Calculated properties

pseudomorphic Si<sub>0.5</sub>Ge<sub>0.5</sub>/Si(001), Ge atom (bonded to 3 Si at 2.38 to 2.42 Å and 1 Ge at 2.43 Å; 3.8 Å from the defect's centre; 0.7 Å into the Si0.5Ge0.5 from the interface) at a Ge vacancy (charge -1; spin moment 1 μB; 3.5 Å into the Si0.5Ge0.5 from the interface) in a stack by r2SCAN ΔSCF on HSE06 geometries (remark: atoms' shifts narrowly missed their lab check; one small model of the interface; the mean of any spin-split line) -> change in the same atom's Ge 2p binding energy on introducing the defect -0.33 eV
diamond-cubic Ge in Fd-3m, In on Ge's site next to P on Ge's site, at the measured lattice, charge 0, atom: Ge with 1 P at 2.39 Å and 3 Ge at 2.45 to 2.47 Å, 2.4 Å from the defect by HSE06 ΔSCF on r2SCAN geometries (remark: such values missed their lab check; one k-point can split like atoms by about 0.3 eV) -> Ge 2p core-level binding energy shift from the defect-free crystal 0.39 eV